- orthorhombic In₂ZnK₂Cs₂As₄ in Pccm: a learned potential, on slabs that it relaxed and DFT didn't Wulff-averaged surface energy from slabs optimized by a machine learning interatomic potential without DFT relaxation 0.19 J m-2, fractional contribution of the dominant facet family to the Wulff surface area, using MLFF-relaxed rather than DFT-relaxed slabs 47 %, flatness of the equilibrium crystal shape from slabs relaxed with a machine-learning potential rather than DFT 1.11, elongation of the Wulff construction from slabs optimized with a machine learning interatomic potential but not with DFT 3.04, sphericity of the equilibrium crystal shape from slabs relaxed with a machine-learning potential rather than DFT 0.72
- LiZr3Al2N in Fd-3m: r²SCAN formation energy from the elements -0.83 eV/atom
- pyrochlore Hf₂Y₂O₇: r2SCAN+U K0 182 GPa
- orthorhombic Ti₂CaO₄ in Cmcm: r2SCAN+U modulus of rigidity (G) 98 GPa, Young's modulus 247 GPa